Computed values

Formula; Space group; Case; Functional; Remark; Result
clean Ta(110); -; "Al atom (in C2H5Al; bonded to 2 C, and to 2 Ta of the surface) of reacted AlMe3 (split into C2H5Al (on Ta), H (on Ta) and CH3 (on Ta)), coverage 0.81 per nm²"; r2SCAN+rVV10; other products may be lower; "minimum Al–C bond length 1.96 Å; longest Al-C bond distance 2.19 Å; minimum adsorbate–substrate bond length d(Al–Ta) 2.69 Å; max. Al-Ta bond length (adsorbate-substrate) 2.86 Å; height z (z = 0 at the top heavy atom of the adsorbate-free surface) 2.2 Å"
clean Ru(0001); -; "band of the bend of CH bonded to two C and two Ru (mixed with the bend of CH bonded to two C and Ru; skeletal bend at CH bonded to two C and two Ru; the lower in wavenumber of 2 such; one mode per cell) at the reacting site before the step C5H5* → C5H4* + H* (earlier: Cp is adsorbed alone), 1.0 nm² cell"; r2SCAN+rVV10; such values missed their lab check in r2SCAN+rVV10; ν̃_harm 791 cm-1
amorphous In-Ga oxide (In:Ga = 1:2); -; "O atom (bonded to 3 Ga; 2.55 Å from the defect) at an O vacancy holding one H (charge +1; as H on metal; the missing O was bonded to 1 In and 2 Ga; nearest metals Ga at 1.9 Å, In at 2.2 Å, Ga at 2.3 Å, Ga at 3.1 Å and Ga at 3.7 Å)"; HSE06 on r2SCAN geometries; "such values missed their lab check; a learned potential made the glass"; ¹⁷O NMR quadrupolar coupling parameter C_Q 5.36 MHz
initially bare amorphous InGaZnO4, then modified (added HCl: 1.7 per nm²); -; recoil ejection of Cl from the surface, kick along the outward normal to the Cl atom, which has 1 Cl-Ga bond to the surface and lies 0.61 Å below the highest atom, 1.16 nm² cell at 0 K, one trajectory after a recoil of 5.158 eV; r2SCAN molecular dynamics; a learned potential made the glass; "force on chlorine directed back towards the surface at 10.3 fs 2.34 eV/Å; force on chlorine directed back towards the surface at 20.8 fs 2.16 eV/Å; force on chlorine directed back towards the surface at 34.3 fs 1.64 eV/Å; force on chlorine directed back towards the surface at 50.8 fs 1.19 eV/Å; force on chlorine directed back towards the surface at 68.8 fs 0.65 eV/Å; force on chlorine directed back towards the surface at 91.3 fs 0.38 eV/Å"
MgO; Fm-3m; N on O's site next to a vacancy of Mg, charge 0, spin 1/2, about Cs symmetry, nucleus: O with 1 N at 1.42 Å and 3 Mg at 1.99 to 2.29 Å, 1.42 Å from the atom with the most spin; PBEsol on HSE06 geometries; this charge is never the stable one; "¹⁷O isotropic hyperfine coupling constant -12.5 MHz; electron–nuclear dipolar coupling constant T for ¹⁷O (A∥ = A_iso + 2T) -37.0 MHz; e²qQ/h for ¹⁷O -11.9 MHz; local spin population from Voronoi analysis 0.218 electrons"
WO3 (tungstia); P2_1/c; Fe(i); r2SCAN; -; "QTAIM charge of the Fe atom with the defect in the +5 charge state 1.95 e; QTAIM charge of the Fe atom with the defect in the +4 charge state 1.89 e; QTAIM charge of the Fe atom with the defect in the +3 charge state 1.88 e; QTAIM charge of the Fe atom with the defect in the +2 charge state 1.57 e"
fcc Cu Σ11 (113)[1-10] symmetric tilt grain boundary containing Ge solute; -; one solute atom per 0.85 nm²; r2SCAN; not checked against measurements; solute energy at the most stable free-surface site on either side of the fracture, relative to substitutional solution in bulk Cu (negative = segregates) -0.95 eV
indium zinc oxide (amorphous, 1 In per 5 Zn); -; O atom (bonded to 4 Zn at 1.92 to 2.11 Å) (the lower in coupling of 2 such), defect-free, quenched sample 6; r2SCAN with semicore states; "such values missed their lab check; a learned potential made the glass; the sign means little, as η is near 1"; ¹⁷O NMR quadrupolar coupling parameter C_Q 2.32 MHz
reaction Ti(CH3)2Cp2* → Ti(CH3)2(Cp)* + (Cp)* on Si-terminated C54-TiSi2(111) precovered with 13.2 H per nm²; -; 1.82 nm² cell; optB88-vdW//rev-vdW-DF2; "the same calculation in rev-vdW-DF2 missed its lab check on clean surfaces' barriers; the layer has a lower arrangement that the search missed; the surface itself rearranges; counts from the reactant's rearranged layer; the top may be too high, as its layer is in a higher form than the reactant's; the search may have missed a lower arrangement of the layer; may include a further rebuilding of the surface; a lower path may have been missed"; apparent activation energy relative to the gas-phase reactant 1.09 eV
Ir(111), with a quarter layer of O in fcc hollows (2×2); -; recoil ejection of O from the surface, kick along the outward normal to the O atom, which has 3 O-Ir bonds to the surface and is outermost, 1.02 nm² cell at 0 K; r2SCAN molecular dynamics; not checked against measurements; "estimated residual outward kinetic energy of O after escape, for a recoil energy of 4.96 eV 0.13 eV; estimated residual outward kinetic energy of O after escape, for a recoil energy of 7.01 eV 2.19 eV"
Al3Zr (zirconium trialuminide); I4/mmm; chlorine atoms randomly occupying zirconium lattice sites, D023 structure, 5.8 per 100 lattice sites, or 23% of the Zr sites, atoms at rest, averaged over directions; r2SCAN + Kubo-Greenwood on PBEsol geometries; many defects may have changed form on relaxing; "ρ_res 187 uOhm cm; specific residual resistivity of the defects ρ_0/c 32 μΩ cm per % of sites"
amorphous Ga-Zn oxide (Ga:Zn = 2:1); -; "Zn atom (bonded to 4 O; 2.41 Å from the defect) at an O vacancy holding two H (charge 0; as two H on metals; the missing O was bonded to 2 Ga and 2 Zn; nearest metals Zn at 1.7 Å, Ga at 2.0 Å, Ga at 2.2 Å, Zn at 2.4 Å and Zn at 3.5 Å)"; LAK on r2SCAN geometries; "such values missed their lab check; a learned potential made the glass; the sign means little, as η is near 1"; electric quadrupole interaction constant C_Q(⁶⁷Zn) -23.1 MHz
gaseous Ge(SH)2; -; name: bis(sulfanyl)germanium; binary-encounter-Bethe (BEB) theory on Hartree-Fock orbitals with an ωB97M-V threshold; this method missed its lab check; peak electron-impact total ionization cross section (TICS) 11.7 Å²
amorphous Si2N2O with 1.7 NH2, 3.4 OH and 3.4 NH per nm²; -; recoil ejection of Si(NH2) from the surface, kick along the outward normal to the group Si(NH2) as a whole, which has 2 Si-O and 1 Si-N bonds to the surface and whose Si lies 2.33 Å below the highest atom, 1.18 nm² cell at 0 K, one trajectory after a recoil of 21.56 eV; r2SCAN molecular dynamics; a learned potential made the glass; "force on the Si(NH2) group directed back towards the surface at 65.23 fs 1.16 eV/Å; force on the Si(NH2) group directed back towards the surface at 80.94 fs 0.58 eV/Å; force on the Si(NH2) group directed back towards the surface at 97.44 fs 0.33 eV/Å"
isolated SbH2(NiPr2)⁺ dissociating to SbH2 and NiPr2⁺ in a rearranged form; -; -; ωB97M-V//ωB97X-D3(BJ); "not checked against measurements; the ion is at best metastable"; D(0 K) -0.66 eV
interstitial H in amorphous In-Mg oxide (In:Mg = 5:1); -; 145-atom sample no. 3; r2SCAN + transition-state theory; "a learned potential made the glass; not checked against measurements"; "hydrogen/deuterium diffusion coefficient ratio, D_H/D_D, at 100 °C 1.4; hydrogen/deuterium diffusion coefficient ratio, D_H/D_D, at 200 °C 1.4; hydrogen/deuterium diffusion coefficient ratio, D_H/D_D, at 300 °C 1.4; hydrogen/deuterium diffusion coefficient ratio, D_H/D_D, at 400 °C 1.4"
luzonite-type Ga3AlAs4; -; Sb(Ga), an ordered alloy; HSE06; -; "E(+2/+1) - E_VBM 0.82 eV; E_CBM - E(+2/+1) 0.85 eV; E(+1/0) - E_VBM 1.20 eV; E_CBM - E(+1/0) 0.47 eV"
zincblende gallium(III) antimonide; -; S(Sb), charge +1, atom: Ga with 1 S at 2.54 Å and 3 Sb at 2.67 Å, 2.5 Å from the defect; PBEsol ΔSCF on r2SCAN geometries; "such values missed their lab check, which had only other elements; one k-point can split like atoms by about 0.3 eV"; Ga 2p core-electron binding energy shift (ΔCEBE) relative to the pristine lattice 0.52 eV
Pt on Si's site with added H near the interface of SiO2 on Si0.75Ge0.25(001) strained to Si; -; 3.4 Å into the Si0.75Ge0.25 from interface 1; r2SCAN; "one site in one model; not checked against measurements"; 0/-1 trap level above the Si0.75Ge0.25 valence band edge 0.08 eV
amorphous InGaZnO_x (In/Ga/Zn molar ratio 1/1/2); -; In atom (bonded to 6 O at 2.10 to 2.54 Å), defect-free, quenched sample 7; r2SCAN with semicore states; "such values missed their lab check, which had only other elements; a learned potential made the glass"; ¹¹⁵In quadrupole coupling C_Q (eQV_zz/h) -261 MHz
amorphous In-Ga-Zn oxide (In:Ga:Zn = 5:1:3); -; "O atom (bonded to 2 In and 2 Zn; 3.09 Å from the defect) at interstitial H (charge -1; as a hydroxyl; nearest metals In at 2.3 Å, Zn at 2.5 Å, In at 2.5 Å, In at 2.7 Å and Zn at 3.0 Å)"; LAK on r2SCAN geometries; "such values missed their lab check; a learned potential made the glass; metals trap two of the electrons, and in HSE06 such forms are almost never as stable as charge +1; includes a lasting rearrangement of the glass"; ¹⁷O NMR quadrupolar coupling parameter C_Q -1.20 MHz
Zn_2 on clean ZrN(100); -; lowest heaped or upright form; r2SCAN+rVV10; "the program warned about an electronic state; the heaped form may be barely stable, or a saddle"; "d_min(Zn-Zn) in the cluster 2.66 Å; closest contact with a surface Zr atom 2.87 Å; Q_Bader of the cluster -0.19 e; Hirshfeld-partitioned net spin moment on the supported cluster 0.0 μB; cluster–support adhesion energy, E_adh (gas-phase cluster fixed in the adsorbed geometry as reference, positive for binding) 0.73 eV"
transition state for the gas-phase protolysis reaction MoO(CH3O)Cl3 + CH3OH → MoO(CH3O)2Cl2 + HCl; -; singlet path; ωB97X-D3(BJ); -; "d(Mo–Cl) of the breaking bond 2.87 Å; order of the breaking molybdenum-chlorine bond from Mayer analysis 0.42; d(H–O) of the breaking bond 1.28 Å; order of the breaking hydrogen-oxygen bond from Mayer analysis 0.32; distance between the Mo and O atoms of the bond being made 1.99 Å; MBO of the forming Mo–O bond 0.69"
gaseous SF6; -; name: sulfur hexafluoride; G0W0@ωB97X-D3(BJ)//ωB97X-D3(BJ); -; "ionization energy of occupied level 1, counted from the highest, degenerate levels grouped 15.9 eV; ionization energy of occupied level 2, counted from the highest, degenerate levels grouped 17.1 eV; ionization energy of occupied level 3, counted from the highest, degenerate levels grouped 18.4 eV; ionization energy of occupied level 4, counted from the highest, degenerate levels grouped 19.8 eV"
cubic yttrium sesquioxide; Ia-3; V(Y)–Si(Y), charge -1, spin 1/2, on the Y site with 6 O at a mean 2.28 Å and the Y site with 6 O at a mean 2.28 Å, about C1 symmetry, nucleus: Y with 6 O at 2.19 to 2.53 Å, 2.19 Å from the atom with the most spin; DD-PBE0 on HSE06 geometries; "this charge is never the stable one; the isotropic part lacks core polarization"; "⁸⁹Y Fermi contact coupling a_iso 9.22 MHz; ⁸⁹Y uniaxial hyperfine constant (A∥ − a_iso)/2 0.05 MHz"
one adsorbed Zr atom on an Rh(100) substrate; -; -; transition-state theory on PBEsol with r2SCAN+rVV10's prefactor; the same calculation in r2SCAN+rVV10 missed its lab check on barriers; "adatom hop rate per path along the easy diffusion direction at 25 °C 0.041 s⁻¹; adatom hop rate per path along the easy diffusion direction at 100 °C 23 s⁻¹; adatom hop rate per path along the easy diffusion direction at 250 °C 31000 s⁻¹; adatom hop rate per path along the easy diffusion direction at 400 °C 1.7e+06 s⁻¹"
amorphous InGaZnO_x (In/Ga/Zn molar ratio 3/2/1); -; "In atom (bonded to 5 O and 1 H; to 6 O without the defect; 2.36 Å from the defect) at an O vacancy holding one H (charge +1; as H on metal; the missing O was bonded to 3 In; nearest metals In at 2.0 Å, In at 2.5 Å, In at 3.2 Å, In at 3.3 Å and Ga at 3.5 Å)"; r2SCAN; "not checked against measurements; a learned potential made the glass; without the cell's charged background, about 0.2 eV higher per unit of positive charge; with the core hole its sign may differ"; "In 1s BE shift (initial state only) vs. mean In BE of the defect-free film -0.22 eV; initial-state indium 1s core-electron binding energy minus that of the same atom without the defect 0.24 eV"
Au_5/β-Si3N4(10-10), NH2 density 4.5 nm⁻², NH density 4.5 nm⁻²; -; unreacted with the surface; rev-vdW-DF2; the same calculation in r2SCAN+rVV10 missed its lab check; ΔE(upright or heaped − flat-lying) 0.21 eV
reaction Hdmap* → dmap* + H* on Al-terminated NiAl(100); -; Hdmap: 1-dimethylamino-2-propanol, dmap: 1-dimethylamino-2-propoxide; rev-vdW-DF2; not checked against measurements; surface reaction energy ΔE, each adsorbate in its own cell -1.59 eV
diamond cubic elemental silicon; Fd-3m; Sn(Si)–Au(Si), in its lowest form at each charge; r2SCAN; the spin is unsure; "E(+1/0) - E_VBM 0.18 eV; pressure coefficient of the energy separation from the VBM up to the (+1/0) level 0 meV/GPa; pressure coefficient of the depth of the (+1/0) charge transition level below the conduction band edge -18 meV/GPa"
a Ga vacancy with added 3 H near the interface of amorphous Al2O3 on amorphous InGaZnO4; -; 2.2 Å into the amorphous InGaZnO4 from interface 1; HSE06; "one site in one model; a metastable level; the glass itself may hold the carrier; includes a wider rearrangement of the stack; this method missed its lab check"; ε(+2/+1) − E_VBM, a-InGaZnO4 2.19 eV
H3PO4 + Ta(O)(OH)2(NHTa(O)(OH)2) → Ta(O)(OH)2(OP(O)(OH)2) + Ta(O)(OH)2(NH2) (aqueous phase); -; undissociated molecules at 1 mol/L in pure water, no explicit solvent; r2SCAN-D4/SMD//B3LYP-D4; checked against only a few measurements; free-energy change ΔG from reactants to products at 25 °C -50.8 kJ mol⁻¹